- α-Pt₂Si(100)/rock-salt NiO(100) interface: r2SCAN+rVV10 (remark: this method failed a lab check: work of separation) interfacial work of separation 1.51 J/m²
- CuAu(101) on CaMoO4(112) (scheelite structure): r2SCAN+rVV10 (remark: this method failed a lab check: a work of adhesion's change between two substrates) interfacial work of separation 0.58 J/m², adhesion work (no more than twice the surface energy of the metal) 0.58 J/m², wetting angle θ 126 degrees
- cubic ScPdSb(110)/cubic ScPtSb(110) interface: r2SCAN+rVV10 interfacial work of separation 3.08 J/m², d_min (film–substrate) 2.72 Å, interfacial dipole shift -0.07 eV
- orthorhombic VB(010)/tetragonal SnO(001) interface: r2SCAN+rVV10 (remark: this method failed a lab check: work of separation) interfacial work of separation 1.63 J/m²
- β-Mo₂N(100)/rhombohedral Bi₄Te₃(101̄4) interface: r2SCAN+rVV10 (remark: this method failed a lab check: work of separation) interfacial work of separation 1.74 J/m²
- marcasite-type CuSe₂(010)/tetragonal Cu₂ZnGeSe₄(103) interface: r2SCAN+rVV10 (remark: this method failed a lab check: work of separation) interfacial work of separation 0.49 J/m²
- VB(101)–Zn(0001) interface: r2SCAN+rVV10 interfacial work of separation 2.68 J/m², adhesion work (no more than twice the surface energy of the metal) 1.15 J/m², wetting angle θ 0 degrees, interface distance d_int 1.71 Å
- Pm-3m CoAl(110) on Ia-3 Lu2O3(110): r2SCAN+rVV10 (remark: this method failed a lab check: work of separation) interfacial work of separation 1.34 J/m²